{"compound": "gas-phase dissociative electron attachment e⁻ + Ni(OH)(hfac) → Ni(OH)⁻ + hfac", "system": "hfac: hexafluoroacetylacetonato", "method": "r²SCAN-D4//ωB97X-D3(BJ)", "remark": "not checked against measurements; a ground state's spin is unsure", "thermochemical threshold energy at 0 K [eV]": 3.44}
{"compound": "gas-phase dissociative electron attachment e⁻ + Hf(NMe2)3(O2CH) → Hf(NMe2)3 + O2CH⁻", "method": "B2GP-PLYP-D3(BJ)//ωB97X-D3(BJ)", "remark": "not checked against measurements", "thermochemical threshold energy at 0 K [eV]": 2.55}
{"compound": "gas-phase dissociative electron attachment e⁻ + Mg(OH)(dmap) → Mg(dmap) + OH⁻", "system": "dmap: 1-dimethylamino-2-propoxo", "method": "B2GP-PLYP-D3(BJ)//ωB97X-D3(BJ)", "remark": "not checked against measurements", "thermochemical threshold energy at 0 K [eV]": 3.18}
{"compound": "gas-phase dissociative ionization e⁻ + Pt(MeCp) → Pt + MeCp⁺ + 2 e⁻", "method": "CCSD(T)//ωB97X-D3(BJ)", "remark": "not checked against measurements; a ground state's spin is unsure", "thermochemical threshold energy at 0 K [eV]": 10.78}
{"compound": "the gas-phase dissociative ionization e⁻ + Si(NH2)(NMe2)2 → Si(NH2)(NMe2) + NMe2⁺ (rearranged) + 2 e⁻", "method": "B2GP-PLYP-D3(BJ)//ωB97X-D3(BJ)", "remark": "not checked against measurements", "thermochemical threshold energy at 0 K [eV]": 7.60}
{"compound": "gas-phase dissociative electron attachment e⁻ + Mn(OH)(hfac) → Mn(hfac)⁻ + OH", "system": "hfac: hexafluoroacetylacetonato", "method": "PBE0-D3(BJ)//ωB97X-D3(BJ)", "remark": "not checked against measurements", "thermochemical threshold energy at 0 K [eV]": 2.20}
{"compound": "the gas-phase dissociative ionization e⁻ + NbO(OH)(OiPr)2 → NbO(OH)(OiPr) + OiPr⁺ (rearranged) + 2 e⁻", "method": "r²SCAN-D4//ωB97X-D3(BJ)", "remark": "not checked against measurements", "thermochemical threshold energy at 0 K [eV]": 10.31}
{"compound": "gas-phase ion-pair formation e⁻ + Sc(NMe2)2(OH) → Sc(NMe2)(OH)⁺ + NMe2⁻ + e⁻", "method": "CCSD(T)//ωB97X-D3(BJ)", "remark": "not checked against measurements", "thermochemical threshold energy at 0 K [eV]": 8.98}
{"compound": "gas-phase ion-pair formation e⁻ + CuCp(PH3) → Cu(PH3)⁺ + Cp⁻ + e⁻", "method": "CCSD(T)//ωB97X-D3(BJ)", "remark": "not checked against measurements", "thermochemical threshold energy at 0 K [eV]": 8.03}
{"compound": "the gas-phase dissociative ionization e⁻ + PCl2(OSiMe3) → PCl(OSiMe3) + Cl⁺ + 2 e⁻", "method": "CCSD(T)//ωB97X-D3(BJ)", "remark": "not checked against measurements", "thermochemical threshold energy at 0 K [eV]": 16.39}
{"compound": "the gas-phase dissociative electron attachment e⁻ + Ti(OMe)4(OMe2) → Ti(OMe)3(OMe2) + OCH3⁻", "method": "B2GP-PLYP-D3(BJ)//ωB97X-D3(BJ)", "remark": "not checked against measurements", "thermochemical threshold energy at 0 K [eV]": 2.59}
{"compound": "gas-phase ion-pair formation e⁻ + SePh2 → SePh⁻ + Ph⁺ + e⁻", "method": "r²SCAN-D4//ωB97X-D3(BJ)", "remark": "not checked against measurements", "thermochemical threshold energy at 0 K [eV]": 8.88}
{"compound": "gas-phase ion-pair formation e⁻ + Te(NEtMe)2 → Te(NEtMe)⁻ + NEtMe⁺ (rearranged) + e⁻", "method": "B2GP-PLYP-D3(BJ)//ωB97X-D3(BJ)", "remark": "not checked against measurements", "thermochemical threshold energy at 0 K [eV]": 5.33}
{"compound": "the gas-phase dissociative ionization e⁻ + Sc(tBu)Cl2 → Sc(tBu)Cl + Cl⁺ + 2 e⁻", "method": "ωB97M-V//ωB97X-D3(BJ)", "remark": "not checked against measurements", "thermochemical threshold energy at 0 K [eV]": 18.35}
{"compound": "gas-phase dissociative ionization e⁻ + TePhCl → TeCl⁺ + Ph + 2 e⁻", "method": "CCSD(T)//ωB97X-D3(BJ)", "remark": "not checked against measurements", "thermochemical threshold energy at 0 K [eV]": 11.58}
{"compound": "gas-phase dissociative ionization e⁻ + ScCl3(NMe3) → ScCl2(NMe3)⁺ + Cl + 2 e⁻", "method": "r²SCAN-D4//ωB97X-D3(BJ)", "remark": "not checked against measurements", "thermochemical threshold energy at 0 K [eV]": 11.24}
{"compound": "the gas-phase ion-pair formation e⁻ + Se(NH2)(OtBu) → Se(OtBu)⁺ + NH2⁻ + e⁻", "method": "CCSD(T)//ωB97X-D3(BJ)", "remark": "not checked against measurements", "thermochemical threshold energy at 0 K [eV]": 10.09}
{"compound": "the gas-phase dissociative ionization e⁻ + Co(CO)(NO)(NCMe) → Co(NO)(NCMe) + CO⁺ + 2 e⁻", "system": "NCMe: acetonitrile", "method": "CCSD(T)//ωB97X-D3(BJ)", "remark": "not checked against measurements; some of this molecule's thresholds have a large triples correction", "thermochemical threshold energy at 0 K [eV]": 15.38}
{"compound": "gas-phase dissociative electron attachment e⁻ + ZrF4(NCMe) → ZrF4⁻ + MeCN", "system": "NCMe: acetonitrile", "method": "CCSD(T)//ωB97X-D3(BJ)", "remark": "not checked against measurements", "thermochemical threshold energy at 0 K [eV]": 0.22}
{"compound": "gas-phase dissociative ionization e⁻ + TiCl3(hmds) → TiCl2(hmds)⁺ (rearranged) + Cl + 2 e⁻", "system": "hmds: bis(trimethylsilyl)amido", "method": "ωB97M-V//ωB97X-D3(BJ)", "remark": "not checked against measurements", "thermochemical threshold energy at 0 K [eV]": 10.51}
{"compound": "gas-phase dissociative ionization e⁻ + Mg(EtCp)(NH2) → Mg(NH2)⁺ + EtCp + 2 e⁻", "method": "B2GP-PLYP-D3(BJ)//ωB97X-D3(BJ)", "remark": "not checked against measurements", "thermochemical threshold energy at 0 K [eV]": 10.63}
{"compound": "gas-phase dissociative ionization e⁻ + Cu(NMe2) → Cu + NMe2⁺ (rearranged) + 2 e⁻", "method": "PBE0-D3(BJ)//ωB97X-D3(BJ)", "remark": "not checked against measurements", "thermochemical threshold energy at 0 K [eV]": 7.58}